DFT results

formula & symmetry & functional & shear modulus of elasticity [GPa] & tensile modulus [GPa] & Poisson's ratio ν & mass per unit volume [g/cc] & bulk modulus −V(∂P/∂V) [GPa] & elastic anisotropy (universal index) & lab value \\
\hline
MnPt7 & Fm-3m & r²SCAN & 70.9 & 194 & 0.37 & 19.4 & 249 & 0.22 & - \\
Zr$_2$Ir$_3$Si & R-3m, no. 166 & r²SCAN & 112 & 291 & 0.30 & 13.5 & 242 & 0.56 & - \\
V$_4$MoRu & P4/mmm, no. 123 & r²SCAN & 90.7 & 241 & 0.33 & 8.19 & 237 & 0.51 & - \\
Ta6MnSn2 & P-62m & r²SCAN & 70.6 & 187 & 0.33 & 14.1 & 181 & 0.27 & - \\
C$_4$N$_5$S$_3$ & P-1, no. 2 & r2SCAN+rVV10 & 10.2 & 25.5 & 0.24 & 2.18 & 15.1 & 5.4 & - \\
TlCaP$_3$O$_9$ & P-6c2, no. 188 & r²SCAN & 19.5 & 51.8 & 0.33 & 3.69 & 50.6 & 0.03 & - \\
C$_{13}$H$_{14}$Co & Pc, no. 7 & r2SCAN+rVV10 & 7.9 & 19.8 & 0.25 & 1.67 & 12.8 & 1.0 & - \\
shandite-type Ni$_3$Sn$_2$S$_2$ & R-3m, no. 166 & r²SCAN & 40.0 & 103 & 0.29 & 6.95 & 80.5 & 0.37 & density 6.97 g/cm³ (rhombohedral, calculated from X-ray cell) \\
Mg$_7$Si$_2$O$_8$(OH)$_6$ & P6$_3$, no. 173 & r²SCAN & 70.7 & 173 & 0.23 & 2.98 & 105 & 0.07 & density 2.96 g/cm³ (phase A) \\
CaIn$_2$Se$_4$ & I422, no. 97 & r2SCAN+rVV10 & 15.5 & 40.7 & 0.31 & 5.09 & 35.0 & 2.8 & - \\
Sc5Co4Si10 & P4/mbm & r²SCAN & 79.3 & 200 & 0.26 & 4.41 & 139 & 0.18 & - \\
Ag$_2$Au$_3$Sb & Cmmm, no. 65 & r²SCAN & 14.5 & 41.6 & 0.44 & 13.7 & 110 & 1.5 & - \\
Heusler Co2NbAl & Fm-3m & r²SCAN & 111 & 281 & 0.27 & 7.55 & 201 & 0.29 & - \\
Tm$_2$MgGe$_2$ & P4/mbm, no. 127 & r²SCAN & 65.3 & 155 & 0.19 & 7.90 & 82.7 & 0.30 & - \\
Ni$_2$Rh & Immm, no. 71 & r²SCAN & 109 & 283 & 0.29 & 10.3 & 229 & 0.71 & - \\
MgFeGaO4 & Imma & r2SCAN+U & 79.2 & 207 & 0.31 & 4.78 & 179 & 0.83 & - \\
Cu$_4$TiTe$_4$ & I-42m, no. 121 & r²SCAN & 28.5 & 73.2 & 0.29 & 6.31 & 56.8 & 0.33 & - \\
TiNi9Ge2 & P4/mmm & r²SCAN & 94.7 & 248 & 0.31 & 8.96 & 214 & 0.70 & - \\
C$_{10}$H$_8$Cl$_2$N$_2$S$_2$Sn & C2/c, no. 15 & r2SCAN+rVV10 & 5.4 & 13.9 & 0.29 & 2.11 & 10.4 & 2.6 & - \\
Tm3Cu4Sn4 & C2/m & r²SCAN & 53.0 & 134 & 0.26 & 9.36 & 93.4 & 0.18 & - \\
YPdAuZn & R3m, no. 160 & r²SCAN & 31.3 & 84.7 & 0.35 & 9.83 & 91.3 & 0.70 & - \\
ScMnPd2 & Fm-3m & r²SCAN & 30.9 & 85.7 & 0.39 & 7.91 & 128 & 4.1 & - \\
Sc$_3$MoAl$_8$ & R3m, no. 160 & r²SCAN & 89.0 & 210 & 0.18 & 3.64 & 110 & 0.02 & - \\
Sc$_3$IrB$_7$ & Cmcm, no. 63 & r²SCAN & 185 & 428 & 0.16 & 5.97 & 207 & 0.03 & - \\
Sc8PtCu2 & C2/m & r²SCAN & 37.3 & 96.7 & 0.30 & 5.03 & 78.4 & 0.83 & - \\
MgPd$_{14}$In & P4/mmm, no. 123 & r²SCAN & 48.5 & 133 & 0.37 & 11.1 & 169 & 1.3 & - \\
YMgAg$_2$ & P6$_3$/mmc, no. 194 & r²SCAN & 25.0 & 67.2 & 0.34 & 6.28 & 71.3 & 0.10 & - \\
Mg$_2$Zr$_3$NiIr$_2$Al & Amm2, no. 38 & r²SCAN & 42.6 & 115 & 0.35 & 8.27 & 130 & 2.5 & - \\
Sr$_2$Al$_7$Si & P-4m2, no. 115 & r²SCAN & 32.4 & 82.1 & 0.27 & 2.96 & 58.0 & 0.27 & - \\
Mn$_3$Pd$_7$ & C2/m, no. 12 & r²SCAN & 58.3 & 156 & 0.33 & 10.2 & 157 & 1.3 & - \\
Sc$_2$CoGa & Fm-3m, no. 225 & r²SCAN & 58.0 & 144 & 0.24 & 5.21 & 92.6 & 0.62 & - \\
YCu$_2$ZnGa & Imm2, no. 44 & r²SCAN & 16.5 & 46.9 & 0.42 & 6.94 & 95.0 & 26 & - \\